Simulation summary

## θ-aluminium oxide, Si replacing Al paired with Hf replacing Al, charge +1, spin 1/2, on the Al site with 4 O at a mean 1.77 Å and the Al site with 6 O at a mean 1.93 Å, about Cs symmetry, nucleus: Al with 6 O at 1.81 to 2.00 Å, 3.05 Å from the atom with the most spin, mean of 2 alike
DD-PBE0 on HSE06 geometries results
remark: this charge is never the stable one; the isotropic part lacks core polarization
isotropic ²⁷Al HFCC: 60.2 MHz
²⁷Al dipolar hyperfine coupling b (A_∥ = a_iso + 2b): 1.74 MHz

## titanium monosilicide (TiSi) (Pnma, no. 62), vacancy-mediated migration of W, replacing titanium, paired with a titanium vacancy, with b < c < a
PBEsol on r2SCAN geometries results
remark: not checked against measurements; activation energies built on it missed their lab check
migration energy along [010]: 4.12 eV
upper bound on the 3D migration barrier: 4.34 eV
highest transition-state energy among the impurity hops, referenced to the ground-state impurity–vacancy complex: 4.12 eV

## monoclinic gallia, Zn replacing Ga paired with S replacing O, charge 0, spin 1/2, on the Ga site with 4 O at a mean 1.84 Å and the O site with 3 Ga at a mean 1.91 Å, about Cs symmetry, nucleus: Ga with 5 O at 1.94 to 2.12 Å and 1 S at 2.32 Å, 2.32 Å from the atom with the most spin, mean of 2 alike
PBEsol on HSE06 geometries results
remark: this charge is never the stable one
N↑ − N↓ in the atom's Voronoi cell: -0.001 electrons

## amorphous In-Ga oxide (In:Ga = 3:1), O atom (bonded to 1 In and 2 Ga; to 2 In and 2 Ga without the defect; 3.28 Å from the defect) at an O vacancy (charge +2; the missing O was bonded to 2 In and 1 Ga; nearest metals Ga at 2.0 Å, In at 2.5 Å, In at 3.0 Å, In at 3.2 Å and Ga at 3.4 Å)
HSE06 on r2SCAN geometries results
remark: such values missed their lab check; a learned potential made the glass; includes a lasting rearrangement of the glass
¹⁷O NMR quadrupolar coupling parameter C_Q: 2.45 MHz

## NH4⁺-assisted cleavage by F⁻ of the Si–Ge bond in a SiH(GeH3)2-GeH3 cluster representing SiGe in water, 3 more waters included explicitly, 1 mol dm⁻³ etchant with its components already associated, proceeds associatively
ωB97M-V/C-PCM//B3LYP-D4 results
remark: this method missed its lab check; the change with temperature is unreliable; ωB97M-V's barriers for Ge and SiGe are far above those from measured etch rates
log10 of the pseudo-first-order Eyring rate constant per bond in s⁻¹ at 80 °C and 1 mol/L preassociated etchant: -1.8

## amorphous InZnO_x (In/Zn = 5/1), In atom (bonded to 5 O at 2.08 to 2.16 Å), pristine, quenched model 3
LAK on r2SCAN geometries results
remark: such values missed their lab check, which had only other elements; a learned potential made the glass
¹¹⁵In NMR quadrupolar coupling parameter C_Q: -238 MHz

## 3C-SiC (F-43m), C on Si's site next to a vacancy of Si, 3C polytype, charge -1, spin 3/2, about Cs symmetry, nucleus: C with 1 C at 1.67 Å and 3 Si at 1.91 to 1.93 Å, 2.55 Å from the atom with the most spin
DD-PBE0 on HSE06 geometries results
¹³C Fermi contact term a: 15.6 MHz
dipolar ¹³C hyperfine coupling constant T (A∥ = a_iso + 2T): 1.63 MHz
N↑ − N↓ in the atom's Voronoi cell: 0.046 electrons

## Si-doped BP (F-43m, 6.25% of P sites substituted, 2.7×10²¹ cm⁻³), neutral dopants in a periodic supercell, undoped r2SCAN lattice parameters, without SOC
r2SCAN meta-GGA results
remark: not checked against measurements; the Fermi level is uncertain
valence band maximum relative to the Fermi level: 0.492 eV
conduction band minimum relative to the Fermi level: 1.773 eV

## indium monoarsenide (InAs) (F-43m, no. 216), (111)[11-2] shear loading, all other σ_ij = 0
DFT (PBEsol) results
true shear stress at a shear strain of 1.4%: 0.28 GPa
true shear stress at a shear strain of 3.5%: 0.69 GPa
true shear stress at a shear strain of 7%: 1.29 GPa
true shear stress at a shear strain of 10.5%: 1.80 GPa
true shear stress at a shear strain of 14%: 2.22 GPa
true shear stress at a shear strain of 17.5%: 2.56 GPa

## rutile germanium oxide (P4_2/mnm, no. 136), Co replacing Ge, charge 0, spin 1/2, about D2h symmetry, nucleus: O with 3 Ge at 1.87 to 1.91 Å, 3.35 Å from the atom with the most spin, mean of 4 alike
DD-PBE0 on HSE06 geometries results
a_iso(¹⁷O): -0.26 MHz
electron–nuclear dipolar coupling constant T for ¹⁷O (A∥ = A_iso + 2T): -0.42 MHz
C_Q(¹⁷O): 8.05 MHz
N↑ − N↓ in the atom's Voronoi cell: 0.000 electrons

## CF3⁻ formation from gaseous Nb(CF3)Cl4 by electron-induced ion-pair dissociation, leaving NbCl4⁺
B2GP-PLYP-D3(BJ)//ωB97X-D3(BJ) results
remark: not checked against measurements
thermochemical threshold at 0 K: 7.51 eV

## Pd substituting for Al at the (211) twin boundary in θ-CuAl2, one solute atom per 0.74 nm²
DFT (PBEsol) results
remark: not checked against measurements
ΔW_sep per solute atom (Rice-Wang), as-cleaved solute site, negative for embrittlement: 0.58 eV

## the first intermediate in the aqueous cleavage of the Si-N bond of Si(OH)3-NHSi(NH2)3 (a cluster model of silicon nitride) by acid hydrolysis with H3O⁺, 3 further explicit waters, etchant at 1 mol/L, associative path; at this point: adduct
B3LYP-D4/C-PCM results
internuclear distance of the scissile Si–N bond to the leaving group: 2.000 Å

## α-cristobalite SiO2(101) with 4.9 single silanols per nm², band of the Zr-O stretch of O bonded to Hf and Zr (mixed with the Hf-O stretch of O bonded to Hf and Zr; one mode per cell) at the reacting site after the step Hf-O-H* + ZrCl4 → Hf-O-ZrCl3* + HCl (earlier: HfCl4 binds at O-H and loses Cl as HCl, then H2O replaces the grafted group's Cl with OH, releasing HCl (three times)), 1.6 nm² cell
r2SCAN+rVV10 results
remark: the product may have lower forms
average length of the bonds undergoing the stretching vibration: 1.948 Å
Cartesian interatomic force constant along the bond: 16.5 eV/Å²

## YAl3N4 (Cm), Er on Al's site, an ordered alloy, on the 2a site with 4 N neighbours at a mean 1.96 Å
r2SCAN meta-GGA results
QTAIM charge of the Er atom with the defect in the 0 charge state: 1.90 e

## ferroelectric orthorhombic hafnium dioxide, Si replacing Hf paired with C replacing O, charge +1, at a 4-fold site of O, C1 symmetry, local vibrational mode: the 3rd highest of 4
r2SCAN meta-GGA results
remark: its lab check passed, but had no case like this
change in harmonic wavenumber when the defect's carbon-12 atom is replaced by carbon-13: -2.7 cm^-1
Δω_harm (²⁸Si→³⁰Si at defect Si): -5.1 cm^-1
harmonic wavenumber shift Δν for ¹⁸O-for-¹⁶O substitution at one oxygen atom 1.66 Å from the defect's silicon: -8.2 cm^-1

## breakdown of Hf(NH2)F3 already adsorbed on Hf/N-terminated HfN(100) into HfF3* and NH2*
rev-vdW-DF2 results
remark: this method puts whole depositions too far uphill
reaction energy E_rxn, non-interacting separate adsorbates: 0.93 eV

## 2H-tungsten(IV) selenide (P6_3/mmc, no. 194), Ta replacing W paired with Cl replacing Se, 2H polytype, at the measured lattice, charge 0, Cs symmetry, atom: the defect's Cl, with 2 W and 1 Ta as neighbours
RPBE results
Einstein wavenumber ν̃_E in the stiffest direction with the remaining atoms held fixed: 274 cm^-1

## amorphous InGaZnO4 with 6.9 OH per nm², band of the skeletal bend at N bonded to two C and Si (mixed with the torsion of CH3 bonded to C; skeletal bend at CH2 bonded to C and N; the 3rd highest in wavenumber of 3 such; one mode per cell) at the reacting site before the step O-SiH2(NEt2)* + H2O → O-SiH2(OH)* + HNEt2 (earlier: SiH2(NEt2)2 binds at O-H and loses NEt2 as HNEt2), 1.2 nm² cell
r2SCAN+rVV10 results
remark: one small patch, and a learned potential made the glass
contrib. of named motion to band: 29 %

## the aqueous cleavage of the Ge-O bond of Ge(OH)3-OGe(OH)3 (a cluster model of GeO2) by H3PO4, no further explicit waters, etchant at 1 mol/L, associative path
ωB97M-V/C-PCM//B3LYP-D4 results
remark: this method missed its lab check; the change with temperature is unreliable
log10(k_Eyring/s⁻¹) per bond at 80 °C with 1 mol/L etchant: 8.1
log10(k_Eyring/s⁻¹) per bond at 160 °C with 1 mol/L etchant: 7.2

## the gas-phase dissociative electron attachment e⁻ + B(iPr)3 → B(iPr)2 + iPr⁻
PBE0-D3(BJ)//ωB97X-D3(BJ) results
remark: not checked against measurements
thermochemical threshold at 0 K: 4.30 eV

## thermal ALD of CuAl on Al/Cu-terminated η2-CuAl(001) (axes b < c < a) from Cu(hfac)(vtms), then AlH3(N(CH3)3), doses: 10 Pa for 2 s then 100 Pa for 10 s, with 5 s purges, hfac: hexafluoroacetylacetonate, vtms: vinyltrimethylsilane, SiC5H12
a mean-field microkinetic model on r2SCAN+rVV10//rev-vdW-DF2 (worse than guessing on published processes) results
remark: this model missed its lab check; the precursor already loosens a ligand as it lands; the model has no sink for the precursor's carbon, so any that stays limits growth; some by-products' volatility is assumed; saturation is unsure, as dense layers rebuild the surface; no growth of CuAl, with solid Al2O3 favoured; that may be false, as this functional puts deposition too far uphill; the co-reactant alone keeps depositing its own metal
net per-cycle Al growth at 100 °C: 0.47 atoms/nm²
net per-cycle Cu growth at 100 °C: 0.00 atoms/nm²

## polar orthorhombic (Pca21) ZrO2 with Al on 3.12% of the cation sites and V on 3.12% of the cation sites, stress-free, one quasi-random Zr30AlVO64 cell
DFT-LDA results
remark: not checked against measurements
unit-cell parameter a: 5.219 Å
unit-cell dimension along the b axis: 4.997 Å
c: 5.019 Å

## InAlP2 (P-4m2), As on In's site
DD-RSH-CAM results
nearest-neighbour As–P distance, charge state +2: 2.36 Å
Δr(As) from the lattice site, q = +2: 0.02 Å
nearest-neighbour As–P distance, charge state +1: 2.44 Å
Δr(As) from the lattice site, q = +1: 0.00 Å
nearest-neighbour As–P distance, charge state 0: 2.51 Å
Δr(As) from the lattice site, q = 0: 0.02 Å